Computed values

r²SCAN+rVV10 run on ZrO2 in non-crystalline form, reaction Zr-O + H2O → Zr-OH + H-O of one molecule with one Zr-O bond, bare site, one Zr–O bond (1.99 Å, Zr–O–Zr angle 119°) chosen for a low-lying TS, with 6 O around the Zr to be attacked and 2 Zr around the leaving O (remark: a learned potential made the glass) finished: q_Bader(attacked Zr) = 2.61 e, Bader charge on the leaving O atom = -1.27 e
r²SCAN+rVV10 run on Zr2Al2O7 in non-crystalline form, reaction Zr-O + H2O → Zr-OH + H-O of one molecule with one Zr-O bond, at one 2.38 Å bond picked as typical, with the attacked Zr bonded to 7 O, and the leaving O to 1 Al and 3 Zr at angles of 87°, 90° and 129° to the bond, in the product (remark: a learned potential made the glass; other bonds change too; the molecule splits at another bond first; the attacked bond doesn't fully break) finished: q_Bader(attacked Zr) = 2.65 e, Bader charge on the leaving O atom = -1.38 e, net Bader charge on the reacting molecule's O = -1.38 e, net atomic charge of the transferred H from Bader analysis = 0.61 e
r²SCAN+rVV10 run on ZrSiO4 in non-crystalline form, reaction Zr-O + H2O → Zr-OH + H-O of one molecule with one Zr-O bond, in the activated complex formed at one typical 2.12 Å bond, where the attacked Zr has 7 O ligands and the departing O binds 3 Zr at 109° and 132° to that bond (remark: a learned potential made the glass; other bonds change too; the attacked bond doesn't fully break) finished: q_Bader(attacked Zr) = 2.66 e, Bader charge on the leaving O atom = -1.33 e, net Bader charge on the reacting molecule's O = -1.32 e, net atomic charge of the transferred H from Bader analysis = 0.66 e